Computed values

crystal; space group; system; theory; remark; result
Co; No. 194; (0001) cleavage through a layer of substitutional Cd on Co sites, cadmium sheet concentration 4.78/nm², equivalent to 1 in every 4 primitive planar cells, neutral supercell, split at an interlayer distance of 1.98 Å; DFT (PBEsol); -; "normal traction Tn at rigid opening δ = 0.25 Å 24.6 GPa; normal traction Tn at rigid opening δ = 0.45 Å 30.4 GPa; normal traction Tn at rigid opening δ = 0.53 Å 30.8 GPa; normal traction Tn at rigid opening δ = 0.65 Å 30.0 GPa; normal traction Tn at rigid opening δ = 0.9 Å 25.5 GPa; normal traction Tn at rigid opening δ = 1.4 Å 15.0 GPa"
Ru; No. 194; (0001) cleavage through a layer of interstitial H, Γ_H = 15.79 nm⁻² (1 per primitive 2D cell), cell charge q = 0, cleaved between atomic planes spaced by 2.13 Å; r2SCAN meta-GGA; -; "normal traction Tn at rigid opening δ = 0.25 Å 25.1 GPa; normal traction Tn at rigid opening δ = 0.45 Å 29.7 GPa; normal traction Tn at rigid opening δ = 0.65 Å 28.1 GPa; normal traction Tn at rigid opening δ = 0.9 Å 22.3 GPa; normal traction Tn at rigid opening δ = 1.4 Å 10.4 GPa; normal traction Tn at rigid opening δ = 2.2 Å 2.91 GPa"
Si; No. 227; (100) cleavage through a layer of substitutional In on Si sites, indium sheet concentration 1.69/nm², equivalent to 1 in every 4 primitive planar cells, neutral supercell, split at an interlayer distance of 1.36 Å; r2SCAN meta-GGA; -; "normal traction Tn at rigid opening δ = 0.25 Å 17.5 GPa; normal traction Tn at rigid opening δ = 0.45 Å 25.8 GPa; normal traction Tn at rigid opening δ = 0.65 Å 28.5 GPa; normal traction Tn at rigid opening δ = 0.9 Å 25.9 GPa; normal traction Tn at rigid opening δ = 1.4 Å 16.8 GPa; normal traction Tn at rigid opening δ = 2.2 Å 6.10 GPa"
Cu; No. 225; (110) cleavage, cut across the 1.26 Å interlayer gap; r2SCAN meta-GGA; -; "normal traction Tn at rigid opening δ = 0.15 Å 12.6 GPa; normal traction Tn at rigid opening δ = 0.3 Å 19.2 GPa; normal traction Tn at rigid opening δ = 0.45 Å 22.1 GPa; normal traction Tn at rigid opening δ = 0.56 Å 22.5 GPa; normal traction Tn at rigid opening δ = 0.6 Å 22.5 GPa; normal traction Tn at rigid opening δ = 0.8 Å 21.5 GPa"
TiN; Fm-3m; cleavage on the (100) plane, cut between atomic planes 2.12 Å apart, with Ti and N outermost on both sides; r2SCAN meta-GGA; -; "normal traction Tn at rigid opening δ = 0.15 Å 23.0 GPa; normal traction Tn at rigid opening δ = 0.3 Å 31.0 GPa; normal traction Tn at rigid opening δ = 0.39 Å 31.9 GPa; normal traction Tn at rigid opening δ = 0.45 Å 31.5 GPa; normal traction Tn at rigid opening δ = 0.6 Å 28.5 GPa; normal traction Tn at rigid opening δ = 0.8 Å 22.5 GPa"
Mo; No. 229; (111) cleavage, cut across the 0.91 Å interlayer gap; r2SCAN meta-GGA; -; "normal traction Tn at rigid opening δ = 1.05 Å 36.5 GPa; normal traction Tn at rigid opening δ = 1.4 Å 26.8 GPa; normal traction Tn at rigid opening δ = 1.9 Å 15.9 GPa; normal traction Tn at rigid opening δ = 2.6 Å 8.06 GPa; normal traction Tn at rigid opening δ = 3.6 Å 3.00 GPa"
Ga2O3; No. 12; (001) cleavage, β-Ga2O3 structure, b < c < a, β = 104°, cleaved between atomic layers 0.71 Å apart, both surfaces O-terminated; r2SCAN meta-GGA; -; "normal traction Tn at rigid opening δ = 1.05 Å 25.0 GPa; normal traction Tn at rigid opening δ = 1.4 Å 16.9 GPa; normal traction Tn at rigid opening δ = 1.9 Å 8.87 GPa; normal traction Tn at rigid opening δ = 2.6 Å 3.53 GPa; normal traction Tn at rigid opening δ = 3.6 Å 0.69 GPa"
Al; No. 225; (111) cleavage through a layer of substitutional Y on Al sites, yttrium sheet concentration 3.63/nm², equivalent to 1 in every 4 primitive planar cells, neutral supercell, split at an interlayer distance of 2.30 Å; r2SCAN meta-GGA; -; normal traction Tn at rigid opening δ = 2.2 Å 2.56 GPa
RhAl; No. 221; (110) cleavage, rhodium and aluminum in the top layer of each fracture surface, split between planes spaced 2.10 Å apart; r2SCAN meta-GGA; -; "normal traction Tn at rigid opening δ = 1.05 Å 20.8 GPa; normal traction Tn at rigid opening δ = 1.4 Å 14.0 GPa; normal traction Tn at rigid opening δ = 1.9 Å 7.92 GPa; normal traction Tn at rigid opening δ = 2.6 Å 2.71 GPa; normal traction Tn at rigid opening δ = 3.6 Å 0.63 GPa"
Fe; Im-3m; cleavage through a sheet of Sb on Fe sites in the (110) plane, 4.55 Sb per nm² or 1 per 4 primitive cells of the plane, neutral cell, cut between atomic planes 1.97 Å apart; DFT (PBEsol); -; normal traction Tn at rigid opening δ = 2.2 Å 5.40 GPa
CaF2; Fm-3m; cleavage on the (111) plane, fluorite-type structure, cut between atomic planes 1.57 Å apart, with F outermost on both sides; r2SCAN meta-GGA; -; "normal traction Tn at rigid opening δ = 0.15 Å 6.57 GPa; normal traction Tn at rigid opening δ = 0.3 Å 8.82 GPa; normal traction Tn at rigid opening δ = 0.36 Å 8.92 GPa; normal traction Tn at rigid opening δ = 0.45 Å 8.76 GPa; normal traction Tn at rigid opening δ = 0.6 Å 7.97 GPa; normal traction Tn at rigid opening δ = 0.8 Å 6.40 GPa"
AlN; No. 186; (10-10) cleavage through a layer of interstitial H, hexagonal wurtzite, hydrogen sheet concentration 12.95 atoms per nm² or 2 for every primitive 2D cell, uncharged cell, split between atomic planes spaced 1.79 Å, each surface exposing both Al and N; r2SCAN meta-GGA; the guests' form in the crystal is probably only metastable; "normal traction Tn at rigid opening δ = 0.25 Å 29.8 GPa; normal traction Tn at rigid opening δ = 0.45 Å 34.6 GPa; normal traction Tn at rigid opening δ = 0.65 Å 32.7 GPa; normal traction Tn at rigid opening δ = 0.9 Å 26.7 GPa; normal traction Tn at rigid opening δ = 1.4 Å 14.4 GPa; normal traction Tn at rigid opening δ = 2.2 Å 4.60 GPa"
Ir; No. 225; (311) cleavage, cut across the 1.16 Å interlayer gap; r2SCAN meta-GGA; -; "normal traction Tn at rigid opening δ = 0.15 Å 25.4 GPa; normal traction Tn at rigid opening δ = 0.3 Å 37.5 GPa; normal traction Tn at rigid opening δ = 0.45 Å 41.4 GPa; normal traction Tn at rigid opening δ = 0.5 Å 41.5 GPa; normal traction Tn at rigid opening δ = 0.6 Å 41.0 GPa; normal traction Tn at rigid opening δ = 0.8 Å 37.9 GPa"
CoSi2; Fm-3m; cleavage on the (311) plane, fluorite-type structure, cut between atomic planes 0.40 Å apart, with Co outermost on one side and Si on the other; r2SCAN meta-GGA; "may be of another magnetic state; r2SCAN probably overstates the clean faces' magnetism"; "normal traction Tn at rigid opening δ = 0.15 Å 18.1 GPa; normal traction Tn at rigid opening δ = 0.3 Å 27.5 GPa; normal traction Tn at rigid opening δ = 0.45 Å 31.1 GPa; normal traction Tn at rigid opening δ = 0.51 Å 31.4 GPa; normal traction Tn at rigid opening δ = 0.6 Å 31.1 GPa; normal traction Tn at rigid opening δ = 0.8 Å 28.5 GPa"
TaN; No. 187; (10-10) cleavage, WC structure, interlayer spacing of 1.70 Å at the cleavage plane before separation, one face N-terminated and the other Ta-terminated; r2SCAN meta-GGA; -; "normal traction Tn at rigid opening δ = 1.05 Å 40.5 GPa; normal traction Tn at rigid opening δ = 1.4 Å 17.9 GPa; normal traction Tn at rigid opening δ = 1.9 Å 3.96 GPa; normal traction Tn at rigid opening δ = 2.6 Å 1.36 GPa; normal traction Tn at rigid opening δ = 3.6 Å 0.48 GPa"
Ag; Fm-3m; cleavage through a sheet of Cu on Ag sites in the (111) plane, 3.42 Cu per nm² or 1 per 4 primitive cells of the plane, neutral cell, cut between atomic planes 2.37 Å apart; r2SCAN meta-GGA; -; normal traction Tn at rigid opening δ = 2.2 Å 2.82 GPa
GaSb; No. 216; (110) cleavage, gallium and antimony in the top layer of each fracture surface, split between planes spaced 2.17 Å apart; r2SCAN meta-GGA; -; "normal traction Tn at rigid opening δ = 0.15 Å 5.90 GPa; normal traction Tn at rigid opening δ = 0.3 Å 9.34 GPa; normal traction Tn at rigid opening δ = 0.45 Å 11.5 GPa; normal traction Tn at rigid opening δ = 0.6 Å 12.4 GPa; normal traction Tn at rigid opening δ = 0.68 Å 12.4 GPa; normal traction Tn at rigid opening δ = 0.8 Å 12.3 GPa"
Sb2Te3; R-3m; cleavage on the (0001) plane, tetradymite structure, cut between atomic planes 2.98 Å apart, with Te outermost on both sides; r2SCAN+rVV10; -; "normal traction Tn at rigid opening δ = 1.05 Å 1.29 GPa; normal traction Tn at rigid opening δ = 1.4 Å 1.12 GPa; normal traction Tn at rigid opening δ = 1.9 Å 0.83 GPa; normal traction Tn at rigid opening δ = 2.6 Å 0.52 GPa; normal traction Tn at rigid opening δ = 3.6 Å 0.25 GPa"
MgO; No. 225; (110) cleavage, magnesium and oxygen in the top layer of each fracture surface, split between planes spaced 1.48 Å apart; r2SCAN meta-GGA; -; "normal traction Tn at rigid opening δ = 0.15 Å 19.9 GPa; normal traction Tn at rigid opening δ = 0.3 Å 30.8 GPa; normal traction Tn at rigid opening δ = 0.45 Å 35.5 GPa; normal traction Tn at rigid opening δ = 0.56 Å 36.3 GPa; normal traction Tn at rigid opening δ = 0.6 Å 36.2 GPa; normal traction Tn at rigid opening δ = 0.8 Å 33.6 GPa"
MoSi2; No. 139; (103) cleavage, C11b-type structure, split across a 2.00 Å interlayer gap, exposing molybdenum and silicon on each face; r2SCAN meta-GGA; r2SCAN probably overstates the clean faces' magnetism; "normal traction Tn at rigid opening δ = 1.05 Å 27.4 GPa; normal traction Tn at rigid opening δ = 1.4 Å 13.4 GPa; normal traction Tn at rigid opening δ = 1.9 Å 5.26 GPa; normal traction Tn at rigid opening δ = 2.6 Å 1.93 GPa; normal traction Tn at rigid opening δ = 3.6 Å 0.56 GPa"
BaF2; No. 225; (111) cleavage, fluorite lattice, both fracture surfaces ending in F layers, originally 1.79 Å apart; r2SCAN meta-GGA; -; "normal traction Tn at rigid opening δ = 0.15 Å 4.17 GPa; normal traction Tn at rigid opening δ = 0.3 Å 5.77 GPa; normal traction Tn at rigid opening δ = 0.45 Å 6.04 GPa; normal traction Tn at rigid opening δ = 0.6 Å 5.64 GPa; normal traction Tn at rigid opening δ = 0.8 Å 4.77 GPa; normal traction Tn at rigid opening δ = 1.05 Å 3.46 GPa"
SiC; P63mc; cleavage on the (10-10) plane, 4H polytype, cut between atomic planes 0.89 Å apart, with Si and C outermost on both sides; r2SCAN meta-GGA; -; "normal traction Tn at rigid opening δ = 1.05 Å 44.8 GPa; normal traction Tn at rigid opening δ = 1.4 Å 27.9 GPa; normal traction Tn at rigid opening δ = 1.9 Å 11.9 GPa; normal traction Tn at rigid opening δ = 2.6 Å 1.56 GPa; normal traction Tn at rigid opening δ = 3.6 Å 0.40 GPa"
Ni2Al3; P-3m1; cleavage on the (0001) plane, D513 structure, cut between atomic planes 1.44 Å apart, with Al outermost on both sides; r2SCAN meta-GGA; -; "normal traction Tn at rigid opening δ = 0.15 Å 12.8 GPa; normal traction Tn at rigid opening δ = 0.3 Å 19.4 GPa; normal traction Tn at rigid opening δ = 0.45 Å 23.3 GPa; normal traction Tn at rigid opening δ = 0.6 Å 24.9 GPa; normal traction Tn at rigid opening δ = 0.8 Å 24.0 GPa; normal traction Tn at rigid opening δ = 1.05 Å 20.7 GPa"
PbTe; Fm-3m; cleavage on the (110) plane, cut between atomic planes 2.31 Å apart, with Pb and Te outermost on both sides; r2SCAN meta-GGA; -; "normal traction Tn at rigid opening δ = 0.15 Å 2.61 GPa; normal traction Tn at rigid opening δ = 0.3 Å 4.24 GPa; normal traction Tn at rigid opening δ = 0.45 Å 5.12 GPa; normal traction Tn at rigid opening δ = 0.6 Å 5.46 GPa; normal traction Tn at rigid opening δ = 0.66 Å 5.49 GPa; normal traction Tn at rigid opening δ = 0.8 Å 5.37 GPa"
Nb; No. 229; (100) cleavage, cut across the 1.65 Å interlayer gap; r2SCAN meta-GGA; -; "normal traction Tn at rigid opening δ = 1.4 Å 18.6 GPa; normal traction Tn at rigid opening δ = 1.9 Å 12.4 GPa; normal traction Tn at rigid opening δ = 2.6 Å 7.10 GPa; normal traction Tn at rigid opening δ = 3.6 Å 2.74 GPa"
RuAl; No. 221; (210) cleavage, cleaved between atomic layers 0.67 Å apart, one surface Ru-terminated and the other Al-terminated; r2SCAN meta-GGA; r2SCAN probably overstates the clean faces' magnetism; "normal traction Tn at rigid opening δ = 1.4 Å 21.3 GPa; normal traction Tn at rigid opening δ = 1.9 Å 12.3 GPa; normal traction Tn at rigid opening δ = 2.6 Å 5.47 GPa; normal traction Tn at rigid opening δ = 3.6 Å 1.54 GPa"
Al2O3; No. 167; (0001) cleavage, α-Al2O3 structure type, two aluminum-terminated surfaces, bulk layer spacing 0.48 Å at the cut; r2SCAN meta-GGA; -; "normal traction Tn at rigid opening δ = 0.15 Å 30.4 GPa; normal traction Tn at rigid opening δ = 0.3 Å 47.1 GPa; normal traction Tn at rigid opening δ = 0.45 Å 54.2 GPa; normal traction Tn at rigid opening δ = 0.54 Å 55.1 GPa; normal traction Tn at rigid opening δ = 0.6 Å 54.7 GPa; normal traction Tn at rigid opening δ = 0.8 Å 50.4 GPa"
TaC; Fm-3m; cleavage on the (111) plane, cut between atomic planes 1.29 Å apart, with C outermost on one side and Ta on the other; r2SCAN meta-GGA; -; "normal traction Tn at rigid opening δ = 0.15 Å 31.7 GPa; normal traction Tn at rigid opening δ = 0.3 Å 52.7 GPa; normal traction Tn at rigid opening δ = 0.45 Å 64.7 GPa; normal traction Tn at rigid opening δ = 0.6 Å 69.9 GPa; normal traction Tn at rigid opening δ = 0.67 Å 70.4 GPa; normal traction Tn at rigid opening δ = 0.8 Å 68.8 GPa"
In; No. 139; (110) cleavage, body-centred tetragonal structure, cut between atomic planes 2.28 Å apart; r2SCAN meta-GGA; in r2SCAN the structure is unstable, or nearly so, even before it's strained; "normal traction Tn at rigid opening δ = 0.15 Å 2.50 GPa; normal traction Tn at rigid opening δ = 0.3 Å 3.93 GPa; normal traction Tn at rigid opening δ = 0.45 Å 4.67 GPa; normal traction Tn at rigid opening δ = 0.6 Å 4.82 GPa; normal traction Tn at rigid opening δ = 0.8 Å 4.57 GPa; normal traction Tn at rigid opening δ = 1.05 Å 4.02 GPa"
Pt2Si; I4/mmm; cleavage on the (101) plane, cut between atomic planes 1.64 Å apart, with Pt outermost on both sides; r2SCAN meta-GGA; -; "normal traction Tn at rigid opening δ = 1.4 Å 10.5 GPa; normal traction Tn at rigid opening δ = 1.9 Å 5.40 GPa; normal traction Tn at rigid opening δ = 2.6 Å 2.00 GPa; normal traction Tn at rigid opening δ = 3.6 Å 0.46 GPa"
Si3N4; P63/m; cleavage on the (10-11) plane, β-Si3N4-type structure, cut between atomic planes 0.26 Å apart, with N outermost on both sides; r2SCAN meta-GGA; -; "normal traction Tn at rigid opening δ = 0.15 Å 39.8 GPa; normal traction Tn at rigid opening δ = 0.3 Å 57.4 GPa; normal traction Tn at rigid opening δ = 0.45 Å 62.7 GPa; normal traction Tn at rigid opening δ = 0.6 Å 61.2 GPa; normal traction Tn at rigid opening δ = 0.8 Å 54.2 GPa; normal traction Tn at rigid opening δ = 1.05 Å 42.9 GPa"
Be; No. 194; (0001) cleavage, cut across the 1.78 Å interlayer gap; r2SCAN meta-GGA; -; "normal traction Tn at rigid opening δ = 0.15 Å 20.6 GPa; normal traction Tn at rigid opening δ = 0.3 Å 32.7 GPa; normal traction Tn at rigid opening δ = 0.45 Å 38.8 GPa; normal traction Tn at rigid opening δ = 0.49 Å 39.1 GPa; normal traction Tn at rigid opening δ = 0.6 Å 36.9 GPa; normal traction Tn at rigid opening δ = 0.8 Å 27.2 GPa"